Calculated properties

Q: What does optB88-vdW//rev-vdW-DF2 give for the reaction Ti(N(CH3)2)2NCl* → Ti(N(CH3)2)2Cl* + N* on N/Ti-terminated TiN(100) (remark: this method puts whole depositions too far uphill)?
A: The ΔrE for separately adsorbed species is 2.86 eV.

Q: What does DFT-r2SCAN give for an O atom (neighbours Ga at 1.84 Å (which has 3 O), Zn at 2.07 Å (5 O), In at 2.21 Å (5 O), In at 2.56 Å (5 O); 2.49 Å from the defect) at an O vacancy holding one H (charge 0; as H on metal; the missing O was bonded to 3 In and 1 Ga; nearest metals In at 2.2 Å, Ga at 2.5 Å, In at 2.7 Å, In at 2.9 Å and Zn at 3.4 Å) in a-In–Ga–Zn–O with cation ratio In:Ga:Zn = 5:1:6 (remark: a learned potential made the glass; it may ionize in a larger cell; this form is never the stable one in HSE06)?
A: The spin-up minus spin-down s-electron count in the atomic PAW sphere is 0.005 electrons and the p-orbital spin population in the atom's PAW sphere is 0.055 electrons.

Task: estimate the r2SCAN with semicore states result for the 14 Zn atoms in a-In–Ga–Zn–O with cation ratio In:Ga:Zn = 3:1:1 (quenched structure 2, no defects) (remark: such values missed their lab check; a learned potential made the glass).
Answer: mean abs(C_Q) of Zn-67 over all sites 20.9 MHz, mean absolute ⁶⁷Zn quadrupolar coupling constant C_Q over the 9 sites coordinated by 4 O atoms 20.9 MHz and mean absolute ⁶⁷Zn quadrupolar coupling constant C_Q over the 5 sites coordinated by 5 O atoms 21.0 MHz

Q: What does r2SCAN-D4//PBE0-D3(BJ) give for the gas-phase reaction TeH(iBu) → TeH2 + Me2C=CH2 (remark: not checked against measurements)?
A: The 298 K reaction enthalpy is 74.1 kJ/mol.

Task: estimate the LAK with a full core hole on r2SCAN geometries result for an O atom (neighbours Zn at 1.99 Å (which has 5 O), Zn at 2.04 Å (4 O), Zn at 2.08 Å (4 O), In at 2.19 Å (6 O)) in amorphous In-Zn oxide (In:Zn = 1:3) (defect-free, quenched sample 4, 1 eV broadening, energy scale calibrated to ZnO's measured peak) (remark: not checked against measurements; a learned potential made the glass).
Answer: O K-edge absorption cross section at the 1st of 3 peaks 0.94 Mb, peak absorption cross section at the oxygen K edge (2nd peak out of 3) 0.84 Mb and O K-edge absorption cross section at the 3rd of 3 peaks 0.47 Mb

Task: estimate the scalar-relativistic MP2 result for an isolated pair of neutral Ti and Ge atoms (lowest electronic state found, head-on collision, by centre-of-mass energy) (remark: not checked against measurements).
Answer: turning-point distance for a collision energy of 3000 eV 0.3691 Å

Task: estimate the rev-vdW-DF2 result for the band of the C-H stretch of CH2 bonded to C and N (the lower in wavenumber of 2 such; one mode per cell) at the reacting site before the step O-H* + O-Hf(NEtMe)3* → (O)2Hf(NEtMe)2* + HNEtMe (earlier: Hf(NEtMe)4 binds at O-H and loses NEtMe as HNEtMe) on amorphous SiO2 with 4.1 OH per nm² (1.5 nm² cell) (remark: such values missed their lab check in r2SCAN+rVV10; one small patch, and a learned potential made the glass).
Answer: harmonic frequency ω 2854 cm^-1

Task: estimate the DFT-r2SCAN result for an interstitial O2 molecule in amorphous In-Ga-Zn oxide (In:Ga:Zn = 3:1:2) (at a site beside a void where it rests at charge 0 as a triplet O2 molecule, with O bonded to Zn at 2.45 Å, and O bonded to no metal) (remark: a learned potential made the glass; not checked against measurements, and a related check on crystals missed; one site in one model; includes a lasting rearrangement of the glass).
Answer: (0/−) CTL below the CBM 0.03 eV and (−/2−) CTL below the CBM 0.12 eV

Q: What does rev-vdW-DF2 give for CH₃CCH₂_ad on N-term. ε-TaN(101̄1)?
A: The closest C(ads)–Ta(surf) contact is 2.20 Å, the closest H(ads)–Ta(surf) contact is 2.09 Å, the length of the longest C-H bond within the adsorbed species is 1.16 Å and the longest C-C bond length in the adsorbate is 1.52 Å.

Q: What does RPBE give for a single Ir adatom on Ir(111) with a quarter monolayer of N (remark: not checked against measurements; the added element's arrangement is assumed)?
A: The hopping diffusion barrier E_hop along the lowest-barrier direction is 0.943 eV.

Q: What does r2SCAN+rVV10 with spin–orbit coupling give for W-site Si in free-standing WSi₂N₄ single layer (remark: such values missed their lab check)?
A: The (+/0) CTL above the VBM is -0.06 eV, the (+/0) CTL below the CBM is 2.29 eV, the charge-state transition energy E(+1/0) on the absolute vacuum scale is -5.28 eV, the (0/−) CTL above the VBM is 0.81 eV, the (0/−) CTL below the CBM is 1.42 eV and the charge-state transition energy E(0/-1) on the absolute vacuum scale is -4.41 eV.

Q: What does DFT-r2SCAN give for an O interstitial complexed with C on the Al site in sapphire (alumina) (charge -3, C1 symmetry, local vibrational mode: the 3rd highest of 3)?
A: The mode kinetic energy fraction on O at 1.27 Å from the defect's C is 0.39, the mode kinetic energy fraction on the defect O is 0.33, the mode kinetic energy fraction on the defect C is 0.14, the mode kinetic energy fraction on Al at 1.86 Å from the defect's C is 0.07 and the inclination to the c axis of the motion of the oxygen atom in the defect is 30 deg.